| Compound | Symmetry | Case | Method | Remark | Result |
|---|---|---|---|---|---|
| Au2CaGa2Sr | P-3m1 | uniaxially strained by -3% along [0001] | r2SCAN meta-GGA | doubtful: the k-mesh, or the interpolation on it, may be too coarse | DOS near E_F (about ±0.2 eV) 0.516 states/eV per atom |
| Ba3IrO6 | Fm-3m | - | DFT (PBEsol) | - | DOS near E_F (about ±0.2 eV) 0.371 states/eV per atom; DOS spin polarization near E_F 54.01 %; largest local spin magnetic moment μ_spin 1.419 μ_B |
| HfNSnZn | Cmcm | - | MS-B86bl | - | DOS near E_F (about ±0.2 eV) 0.274 states/eV per atom |
| Mo2Ru3W | P-6m2 | - | r2SCAN meta-GGA | - | DOS near E_F (about ±0.2 eV) 0.835 states/eV per atom |
| Co3PbZn2 | P-3m1 | - | r2SCAN meta-GGA | - | DOS near E_F (about ±0.2 eV) 0.449 states/eV per atom |
| Ag3Cu2Sn | Cmmm | - | r2SCAN+SOC | - | DOS near E_F (about ±0.2 eV) 0.277 states/eV per atom |
| AuRhSnTi | F-43m | - | DFT (PBEsol) | - | DOS near E_F (about ±0.2 eV) 0.728 states/eV per atom; average electron speed at the Fermi level 3.037 10⁵ m/s |
| Fe3ZnCd2 | P4/mmm | - | DFT (PBEsol) | - | DOS near E_F (about ±0.2 eV) 0.563 states/eV per atom; DOS spin polarization near E_F -46.64 %; largest local spin magnetic moment μ_spin 2.535 μ_B; magnetocrystalline anisotropy K per atom (K > 0 for an easy axis) 0.043 meV atom⁻¹; volumetric magnetocrystalline anisotropy K_mc (positive for easy axis, negative for easy plane) 0.485 MJ/m³; atomic orbital magnetic moment (most magnetic element) 0.071 μ_B |
| Ag2AuNi | P4/mmm | pressurized to 1.5 GPa | r2SCAN meta-GGA | doubtful: the average over energy may be far from the value at the Fermi level itself, and can even change the other way | DOS near E_F (about ±0.2 eV) 0.586 states/eV per atom |
| AlCu3Te4 | I-42m | uniaxially strained by -1% along [001] | DFT (PBEsol) | - | DOS near E_F (about ±0.2 eV) 0.591 states/eV per atom; strain energy per atom 0.205 meV atom⁻¹; tension-positive uniaxial stress -0.218 GPa |
| AlPZr3 | Cmcm | - | optB86b-vdW | - | DOS near E_F (about ±0.2 eV) 0.761 states/eV per atom |
| CuSiSr | P63/mmc | - | HISS+SOC | - | DOS near E_F (about ±0.2 eV) 0.370 states/eV per atom |
| AlAu5 | P4/mmm | - | r2SCAN meta-GGA | - | DOS near E_F (about ±0.2 eV) 0.262 states/eV per atom |
| AuInSb | I4mm | - | LDA+SOC | - | DOS near E_F (about ±0.2 eV) 0.453 states/eV per atom; average electron speed at the Fermi level 7.608 10⁵ m/s |
| Nb2C | P-3m1 | - | DFT (PBEsol) | - | DOS near E_F (about ±0.2 eV) 0.491 states/eV per atom; average electron speed at the Fermi level 2.945 10⁵ m/s |
| GeRh | Pnma | shear strain of +1.5% between the [010] and [001] directions | optB86b-vdW | - | DOS near E_F (about ±0.2 eV) 0.485 states/eV per atom; strain energy per atom 0.772 meV atom⁻¹; shear stress τ 1.079 GPa |